Computed values

Within TPSS, Ba₂SnTiO₆ (space group P4/mmm) (-2% biaxial strain in the (001) plane) is found to have an effective mass of electrons of 0.66 m_e.
Within AM05, ordered Sn₀.₅Si₀.₅O₂ (space group P2₁) (+2.4% uniaxial strain along [100]) is found to have an effective mass of electrons of 0.57 m_e.
Within DFT (PBEsol), PbCd₂S₂Se (space group P3m1) is found to have an effective mass of electrons of 0.24 m_e.
Within DFT (PBEsol), Sc₂HfO₅ (space group Cmc2₁) is found to have an effective mass of electrons of 1.72 m_e.
Within DFT (PBEsol), a nanosheet of bismuth trisulfide (Bi₂S₃) is found to have an effective mass of electrons of 0.26 m_e.
Within DFT (PBEsol), Mg₂ZnO₃ (space group I4/mmm) (-0.8% biaxial strain in the (001) plane) is found to have an effective mass of electrons of 0.29 m_e.
Within r2SCAN+rVV10, AuAsP₂S₇ (space group C2) is found to have an effective mass of electrons of 0.48 m_e.
CaMg₂Bi₂ (space group P-3m1) (+1.5% uniaxial strain along [0001]) was studied in DFT-LDA (remark: doubtful), where its effective mass of electrons equals 0.05 m_e.
ordered Zr₀.₅Hf₀.₅O₂ (space group I-4m2) (+1.5% biaxial strain in the (001) plane) was studied in DFT (PBEsol), where its effective mass of electrons equals 0.61 m_e.
Within r2SCAN+D3(BJ), ZnSnCl₆ (space group R-3) is found to have an effective mass of electrons of 0.57 m_e.
ordered In₀.₂₅Al₀.₇₅N (space group P3m1) was studied in r2SCAN+D3(BJ)-ATM, where its effective mass of electrons equals 0.30 m_e.
Within r2SCAN meta-GGA, Hf₂ZrSiO₈ (space group I-4m2) (-0.75% biaxial strain in the (001) plane) is found to have an effective mass of electrons of 0.61 m_e.
Within DFT (PBE), ordered Ta₀.₂₅Nb₀.₇₅N (space group Pmm2) is found to have an effective mass of electrons of 0.48 m_e.
ordered Zr₁.₅Hf₁.₅N₄ (space group Imm2) was studied in optB88-vdW, where its effective mass of electrons equals 0.28 m_e.
CsTlCl3 (space group Fm-3m) (-2% biaxial strain in the (001) plane) was studied in DFT (PBEsol), where its effective mass of electrons equals 0.23 m_e.
baddeleyite-type titania (space group P2₁/c) was studied in DFT (PBEsol), where its effective mass of electrons equals 1.83 m_e. In experiments on TiO2 (anatase, I41/amd), the electron mass is 1 m_e (smallest effective mass, slightly oxygen-deficient).
Sr2ZrGeO6 (space group Amm2) was studied in r2SCAN+rVV10, where its effective mass of electrons equals 0.37 m_e.
Within WC, KNaH₂Te₂ (space group Pm) (+1.2% uniaxial strain along [010]) is found to have an effective mass of electrons of 0.30 m_e.
Within DFT (PBE), CuAlW₂O₈ (space group C2/c) is found to have an effective mass of electrons of 1.50 m_e.
Within DFT (PBEsol), InGaAl₂N₄ (space group Pm) (+1.5% biaxial strain in the (010) plane) is found to have an effective mass of electrons of 0.18 m_e.
Within DFT (PBEsol), Mg5S3Se2 (space group I-4m2) is found to have an effective mass of electrons of 0.22 m_e.
Al6P5As (space group Cm) was studied in DFT (PBE) (remark: doubtful), where its effective mass of electrons equals 0.22 m_e.
InBN₂ (space group P3m1) was studied in LAK, where its effective mass of electrons equals 0.22 m_e.
Within GFN1-xTB (tight binding), Si₂GeN₄ (space group P2₁/m) (+2% uniaxial strain along [010]) is found to have an effective mass of electrons of 0.98 m_e.
Within r2SCAN meta-GGA, SrBaHf₂O₆ (space group P4/mmm) is found to have an effective mass of electrons of 0.49 m_e.
Within PBEsol+D3, magnesium metasilicate (MgSiO₃) (space group R32) (+2.4% uniaxial strain along [1-100], other dimensions held) is found to have an effective mass of electrons of 0.35 m_e.
manganese(II) selenide (MnSe) (space group R-3m) (+2% biaxial strain in the (11-20) plane) was studied in DFT (PBEsol) (remark: doubtful: the gap is so narrow that the bands may be inverted), where its effective mass of electrons equals 1.25 m_e.
Within GLLB-SC, orthorhombic tin(II) selenide (space group Pnma) is found to have an effective mass of electrons of 0.17 m_e.
Within DFT (PBEsol), Sn₃GeSi₂N₈ (space group Pm) is found to have an effective mass of electrons of 0.23 m_e.
SrCaHf₂O₆ (space group I-42m) (-2.4% biaxial strain in the (001) plane) was studied in DFT-LDA, where its effective mass of electrons equals 1.03 m_e.
Ba2YInSe5 (space group Cmc21) (+1% biaxial strain in the (001) plane, other dimensions held) was studied in r2SCAN meta-GGA, where its effective mass of electrons equals 0.25 m_e.
Within DFT (PBEsol), ReCu₂Cl₆ (space group R-3) (remark: not the ground state; doubtful) is found to have an effective mass of electrons of 1.24 m_e.